First-principles data

When trigonal Ta3MoGa2C2 [P3m1, no. 156] is calculated with DFT-PBEsol (remark: without LO-TO splitting), the highest phonon wavenumber at q = 0 (without LO–TO splitting) is 685 1/cm.
We ran PET-OMAD-S (machine-learned potential) on tetragonal YSc4Pd5 [P4/mmm, no. 123] (remark: without LO-TO splitting) and found that its highest phonon wavenumber at q = 0 (without LO–TO splitting) is 264 1/cm.
We ran PET-OMat-S (machine-learned potential) on CaMnRuGe2 [I-4m2] (remark: without LO-TO splitting) and found that its highest phonon wavenumber at q = 0 (without LO–TO splitting) is 261 1/cm.
When Pt4Pd5Ge4 [I4/m] is calculated with DFT-PBEsol (remark: without LO-TO splitting), the highest phonon wavenumber at q = 0 (without LO–TO splitting) is 233 1/cm.
We ran PET-OMAD-S (machine-learned potential) on LaRh4Ge2 [P42/mnm] (remark: without LO-TO splitting) and found that its highest phonon wavenumber at q = 0 (without LO–TO splitting) is 251 1/cm.
We ran DFT-PBEsol on orthorhombic Pt3In2Sb [Cmcm, no. 63] (remark: without LO-TO splitting) and found that its highest phonon wavenumber at q = 0 (without LO–TO splitting) is 204 1/cm.
We ran DFT-PBEsol on tetragonal ScTiCu4Al2 [I41/amd, no. 141] (remark: without LO-TO splitting) and found that its highest phonon wavenumber at q = 0 (without LO–TO splitting) is 318 1/cm.
We ran MACE-MPA-0 (machine-learned potential) on Ti4Co [I4/m] (remark: without LO-TO splitting) and found that its highest phonon wavenumber at q = 0 (without LO–TO splitting) is 203 1/cm.
When hexagonal ZrPtGe [P63mc, no. 186] is calculated with DFT-PBEsol (remark: without LO-TO splitting), the highest phonon wavenumber at q = 0 (without LO–TO splitting) is 231 1/cm.
When orthorhombic La3Ir3Ga2 [Cmcm, no. 63] is calculated with DFT-PBEsol (remark: without LO-TO splitting), the highest phonon wavenumber at q = 0 (without LO–TO splitting) is 200 1/cm.
We ran MACE-MPA-0 (machine-learned potential) on monoclinic HfNb2Mo8 [C2/m, no. 12] (remark: without LO-TO splitting) and found that its highest phonon wavenumber at q = 0 (without LO–TO splitting) is 253 1/cm.
We ran DFT-PBEsol on orthorhombic Pb2CdSe2Te [Immm, no. 71] (remark: without LO-TO splitting) and found that its highest phonon wavenumber at q = 0 (without LO–TO splitting) is 124 1/cm.
We ran DFT-PBEsol on Al2CO [I-42d] (remark: without LO-TO splitting) and found that its highest phonon wavenumber at q = 0 (without LO–TO splitting) is 805 1/cm.
We ran PET-OMat-S (machine-learned potential) on monoclinic CaNi2In2 [C2/m, no. 12] (remark: without LO-TO splitting) and found that its highest phonon wavenumber at q = 0 (without LO–TO splitting) is 232 1/cm.
When cubic NbGaF6 [Fm-3m, no. 225] is calculated with DFT-PBEsol (remark: without LO-TO splitting), the highest phonon wavenumber at q = 0 (without LO–TO splitting) is 658 1/cm.
We ran PET-OMat-S (machine-learned potential) on CoPt4Pd [P4/mmm] (remark: without LO-TO splitting) and found that its highest phonon wavenumber at q = 0 (without LO–TO splitting) is 232 1/cm.
We ran SevenNet-0 (machine-learned potential) on monoclinic HfNbTi2C4 [Cm, no. 8] (remark: without LO-TO splitting) and found that its highest phonon wavenumber at q = 0 (without LO–TO splitting) is 669 1/cm.
We ran PET-MAD-S 1.6 (machine-learned potential) on orthorhombic Lu2TlF7 [Cmmm, no. 65] (remark: without LO-TO splitting) and found that its highest phonon wavenumber at q = 0 (without LO–TO splitting) is 508 1/cm.
When monoclinic Pt8PdCu2 [C2/m, no. 12] is calculated with EAM (force field) (remark: without LO-TO splitting), the highest phonon wavenumber at q = 0 (without LO–TO splitting) is 202 1/cm.
We ran DFT-PBEsol on orthorhombic Nb6Mo5Mn [Immm, no. 71] (remark: without LO-TO splitting) and found that its highest phonon wavenumber at q = 0 (without LO–TO splitting) is 262 1/cm.
When KMnVF6 [P312] is calculated with SevenNet-0 (machine-learned potential) (remark: without LO-TO splitting), the highest phonon wavenumber at q = 0 (without LO–TO splitting) is 474 1/cm.
We ran DFT-PBEsol on orthorhombic Mg5Rh6Sn [Cmmm, no. 65] (remark: without LO-TO splitting) and found that its highest phonon wavenumber at q = 0 (without LO–TO splitting) is 332 1/cm.
When TaMoSe4 [Pm] is calculated with rVV10 (remark: without LO-TO splitting), the highest phonon wavenumber at q = 0 (without LO–TO splitting) is 284 1/cm.
We ran MACE-MPA-0 (machine-learned potential) on Co2Pt2NiAl [C2/m] (remark: without LO-TO splitting) and found that its highest phonon wavenumber at q = 0 (without LO–TO splitting) is 308 1/cm.